DFT results

According to r2SCAN+rVV10, non-crystalline Ga0.36Sn0.24In0.2Zn0.2O1.52 (remark: a learned potential made the glass) has a harmonic specific heat at 500 K of 0.495 J/g·K and a harmonic specific heat at 600 K of 0.510 J/g·K.
According to r2SCAN+rVV10, amorphous Zn60Ga15Sn14In11 oxide (remark: a learned potential made the glass) has a minimum thermal conductivity at 300 K (Cahill-Pohl model) of 1.0 W m⁻¹ K⁻¹, a Cahill–Pohl κ_min in the high-temperature limit of 1.1 W m⁻¹ K⁻¹, a longitudinal acoustic (LA) sound velocity v_LA of 5.38 km s⁻¹ and a shear wave velocity of 2.71 km s⁻¹.
According to r2SCAN+rVV10, non-crystalline Hf0.41Zr0.39Al0.2O1.9 (remark: a learned potential made the glass) has an average Born dynamical charge of aluminum of 3.04 e, an average Born dynamical charge of hafnium of 4.97 e, an average Born dynamical charge of oxygen of -2.42 e and an average Born dynamical charge of zirconium of 5.03 e.
According to r2SCAN+rVV10, non-crystalline Sb22Se19Te59 (remark: a learned potential made the glass; this method failed its lab check; its conductivities tend to be low) has an AF thermal conductivity at 100 K of 0.150 W m⁻¹ K⁻¹, an AF thermal conductivity at 150 K of 0.156 W m⁻¹ K⁻¹, an AF thermal conductivity at 200 K of 0.158 W m⁻¹ K⁻¹, an AF thermal conductivity at 250 K of 0.159 W m⁻¹ K⁻¹, an AF thermal conductivity at 400 K of 0.160 W m⁻¹ K⁻¹ and an AF thermal conductivity at 500 K of 0.161 W m⁻¹ K⁻¹.
At the r2SCAN+rVV10 level, non-crystalline Si0.7Ca0.3O1.7 (remark: a learned potential made the glass; this method failed its lab check; its conductivities tend to be low) shows a κ at 300 K in the Allen-Feldman model of 0.800 W m⁻¹ K⁻¹ and a thermal diffusivity (300 K) of 0.426 mm²/s.
According to r2SCAN+rVV10, non-crystalline Zn0.5Ge0.26In0.13Sn0.11O1.435 (remark: a learned potential made the glass) has a harmonic specific heat at 100 K of 0.208 J/g·K, a harmonic specific heat at 150 K of 0.297 J/g·K, a harmonic specific heat at 200 K of 0.365 J/g·K, a harmonic specific heat at 250 K of 0.416 J/g·K, a harmonic specific heat at 300 K of 0.454 J/g·K and a harmonic specific heat at 400 K of 0.502 J/g·K.
At the r2SCAN+rVV10 level, amorphous Ge43Se36Te21 (remark: a learned potential made the glass) shows a harmonic specific heat at 100 K of 0.210 J/g·K, a harmonic specific heat at 150 K of 0.246 J/g·K, a harmonic specific heat at 200 K of 0.262 J/g·K, a harmonic specific heat at 250 K of 0.271 J/g·K, a harmonic specific heat at 300 K of 0.276 J/g·K and a harmonic specific heat at 400 K of 0.281 J/g·K.
At the r2SCAN+rVV10 level, non-crystalline Ga0.51Ge0.29W0.2O1.945 (remark: a learned potential made the glass; the cells have voids) shows a mass density of 4.85 g/cm3.